crystal	symmetry	case	method	remark	result
BSi2As	I-42d	+1.5% biaxial strain in the (001) plane	r²SCAN	-	lowest zone-center optical phonon frequency (negative if imaginary) 158.5 cm^-1
Ca<sub>3</sub>Pb<sub>6</sub>BiSb<sub>2</sub>	#12	on the lattice of Ca3In6BiSb2	PET-OMat-S (machine-learned potential)	-	lowest zone-center optical phonon frequency (negative if imaginary) 31.57 cm^-1
MnFe<sub>2</sub>Pt<sub>3</sub>	#123	-	HSE	not the ground state; doubtful: the result may have an error that comes from the set-up or the analysis	lowest zone-center optical phonon frequency (negative if imaginary) -438.1 cm^-1
SrAg5Zn	I-4m2	-	SevenNet-l3i5 (machine-learned potential)	-	lowest zone-center optical phonon frequency (negative if imaginary) 26.38 cm^-1
rhombohedral Sn4SSeTe2	R3m	+3.6% biaxial strain in the (11-20) plane	r²SCAN	doubtful: the cells may differ in a second way, such as a distortion that only some of them made, so their differences needn't come from the stated change	lowest zone-center optical phonon frequency (negative if imaginary) 24.15 cm^-1
WMo<sub>2</sub>AlC<sub>2</sub>	#194	-	SevenNet-0 (machine-learned potential)	-	lowest zone-center optical phonon frequency (negative if imaginary) 31.72 cm^-1
tetragonal InGaAl2P4	P-42m	+0.8% uniaxial strain along [001]	GFN1-xTB (tight binding)	-	lowest zone-center optical phonon frequency (negative if imaginary) 70.96 cm^-1
BaCaPd	#11	on the lattice of BaCaNi	r²SCAN	-	lowest zone-center optical phonon frequency (negative if imaginary) 57.45 cm^-1
CaIn<sub>2</sub>SnO<sub>6</sub>	#146	-	PET-OMat-S (machine-learned potential)	-	lowest zone-center optical phonon frequency (negative if imaginary) 124.9 cm^-1
CdHgSTe	#160	-	MACE-MPA-0 (machine-learned potential)	-	lowest zone-center optical phonon frequency (negative if imaginary) 21.79 cm^-1
YRhC<sub>2</sub>	#38	+1% uniaxial strain along [010]	HSE	-	lowest zone-center optical phonon frequency (negative if imaginary) 150.0 cm^-1
BaPtZnGa2	I-4m2	-	PET-MAD-S 1.6 (machine-learned potential)	-	lowest zone-center optical phonon frequency (negative if imaginary) 36.94 cm^-1
CaPd<sub>2</sub>AsP<sub>3</sub>	#44	+2.4% biaxial strain in the (001) plane, other dimensions held	PET-OMat-S (machine-learned potential)	-	lowest zone-center optical phonon frequency (negative if imaginary) 50.22 cm^-1
ZnCd<sub>2</sub>Al<sub>3</sub>Bi<sub>3</sub>Te<sub>3</sub>	#8	-	r²SCAN	-	lowest zone-center optical phonon frequency (negative if imaginary) 34.28 cm^-1
Cd<sub>3</sub>Zn<sub>2</sub>Se<sub>4</sub>Te	#8	at 6 GPa	PET-MAD-S 1.6 (machine-learned potential)	-	lowest zone-center optical phonon frequency (negative if imaginary) 27.03 cm^-1
Ta2Ru2CN	Pm	-	GGA-PBEsol	-	lowest zone-center optical phonon frequency (negative if imaginary) 93.39 cm^-1; electron-phonon mass enhancement parameter λ 1.027; mean free path of electrons at 300 K 1.612 nm
ScPO<sub>4</sub>	#14	-	GGA-PBEsol	-	lowest zone-center optical phonon frequency (negative if imaginary) -45.36 cm^-1; mean clamped-ion dielectric constant 4.637; orientationally averaged refractive index in the long-wavelength limit 2.153
Y2In2AlN5	R-3m	+3% shear strain between [0001] and [11-20]	r²SCAN	-	lowest zone-center optical phonon frequency (negative if imaginary) 75.72 cm^-1; mean clamped-ion dielectric constant 7.792; orientationally averaged refractive index in the long-wavelength limit 2.791
In2ZrTi	P4mm	-	GGA-PBEsol	-	lowest zone-center optical phonon frequency (negative if imaginary) 35.41 cm^-1
In<sub>2</sub>ZnSiN<sub>4</sub>	#6	-	r²SCAN	-	lowest zone-center optical phonon frequency (negative if imaginary) 84.86 cm^-1
Zn<sub>2</sub>TiPbO<sub>6</sub>	#146	-	PBE0+SOC	-	lowest zone-center optical phonon frequency (negative if imaginary) 102.3 cm^-1
2H-YCuO2	P63/mmc	-	r²SCAN	-	lowest zone-center optical phonon frequency (negative if imaginary) 38.44 cm^-1; directionally averaged lattice thermal conductivity κ<sub>L</sub> at 300 K 21.05 W/m-K; phonon thermal conductivity perpendicular to the c-axis at 300 K 18.61 W/m-K; directionally averaged lattice thermal conductivity at 300 K without isotope scattering 21.38 W/m-K
GaAl<sub>2</sub>N<sub>3</sub>	#156	+2% biaxial strain in the (0001) plane	r²SCAN	-	lowest zone-center optical phonon frequency (negative if imaginary) 152.3 cm^-1; directionally averaged lattice thermal conductivity κ<sub>L</sub> at 300 K 114.1 W/m-K; phonon thermal conductivity perpendicular to the c-axis at 300 K 135.7 W/m-K; c-axis phonon thermal conductivity κ<sub>ph</sub> at T = 300 K 71.01 W/m-K; directionally averaged lattice thermal conductivity at 300 K without isotope scattering 120.1 W/m-K
InAl<sub>3</sub>AsBi<sub>3</sub>	#38	on the lattice of InAl3AsSb3	PET-OMat-S (machine-learned potential)	-	lowest zone-center optical phonon frequency (negative if imaginary) 15.68 cm^-1
InBiTe<sub>2</sub>	#160	-	GGA-PBEsol	-	lowest zone-center optical phonon frequency (negative if imaginary) 48.16 cm^-1
CePdP	#194	-	GGA-PBEsol	-	lowest zone-center optical phonon frequency (negative if imaginary) 50.42 cm^-1
TaIrAl	I4mm	-	GGA-PBEsol	-	lowest zone-center optical phonon frequency (negative if imaginary) 137.3 cm^-1; ab-plane electron-phonon resistivity at 300 K 33.70 μΩ·cm; c-axis electron-phonon resistivity at 300 K 22.07 μΩ·cm; electron-phonon mass enhancement parameter λ 0.526; mean free path of electrons at 300 K 4.947 nm
InMoO<sub>4</sub>F	#12	-3% uniaxial strain along [001]	r²SCAN	-	lowest zone-center optical phonon frequency (negative if imaginary) 22.15 cm^-1; mean clamped-ion dielectric constant 2.951; orientationally averaged refractive index in the long-wavelength limit 1.718
WC-type NbN	P-6m2	-3% uniaxial strain along [11-20], other dimensions held	HSE	-	lowest zone-center optical phonon frequency (negative if imaginary) 559.3 cm^-1
YScAl<sub>2</sub>N<sub>4</sub>	#12	-	GGA-PBEsol	-	lowest zone-center optical phonon frequency (negative if imaginary) 188.0 cm^-1; mean clamped-ion dielectric constant 8.147; orientationally averaged refractive index in the long-wavelength limit 2.854
Bi<sub>4</sub>Se<sub>3</sub>O<sub>4</sub>	#38	-3.6% biaxial strain in the (010) plane	GGA-PBEsol	-	lowest zone-center optical phonon frequency (negative if imaginary) 29.21 cm^-1
Y5InN6	P2/m	+1.6% biaxial strain in the (010) plane	HSE	-	lowest zone-center optical phonon frequency (negative if imaginary) 70.81 cm^-1